First-principles data

formula, symmetry, case, method, average displacement of first-nearest-neighbor atoms away from the defect site [Å], largest displacement magnitude among host-lattice atoms [Å]
TaNbP2, Imm2, "neutral Nb_{P} defect (next to 2 Nb and 4 Ta), 36 atoms per supercell", GGA-PBE, 0.124, 0.241
Ga2Al3Sb5, Cm, "neutral Va_{Al} defect (site 1 of 3), 30 atoms per supercell", r²SCAN, -0.260, 0.269